Calculated properties

1. Rh2In2Sn (space group P-3m1): DFT-r2SCAN B_0 136 GPa
2. H8Fe3P2O12 (space group P21/c): DFT-r2SCAN lowest Γ-point phonon frequency excluding acoustic modes (imaginary reported as negative) 77.53 cm^-1
3. Lu4FeMg3 (space group P4/mmm): PET-OMat-S (machine-learned potential) single-crystal elastic constant C44 37.21 GPa, Poisson's ratio (Voigt–Reuss–Hill average) 0.262, aggregate compressional wave velocity V_P 3.409 km/s, aggregate shear-wave velocity V_S 1.936 km/s, Θ_D (elastic) 222.3 K
4. InHfZr2N4 (space group P2/m): DFT-PBEsol volumetric mass density 9.253 g/cm3, mean NN distance 2.269 angstrom, cell parameter a 5.598 angstrom, unit cell dimension b 3.209 angstrom, lattice constant c 5.641 angstrom, β (conventional cell) 109.6 deg
5. sodium hexachloropalladate(IV) (Na2PdCl6) (space group R-3): rev-vdW-DF2 lowest Γ-point phonon frequency excluding acoustic modes (imaginary reported as negative) 46.97 cm^-1
6. Ga1 In1 Mg1 Se4 (space group R3m): DFT (LDA) calculated band-gap energy 0.0 eV
7. Ce2CuO4 (space group I4/mmm): MACE-MPA-0 (machine-learned potential) G_VRH 55.51 GPa, Young's modulus (Voigt–Reuss–Hill average) 147.2 GPa, single-crystal elastic constant C11 245.4 GPa, single-crystal elastic constant C12 147.4 GPa, single-crystal elastic constant C13 72.78 GPa, single-crystal elastic constant C33 210.6 GPa
8. Au1 Cs2 K3 O2 Te1 (space group P-4m2): SevenNet-0 (machine-learned potential) B_0 17 GPa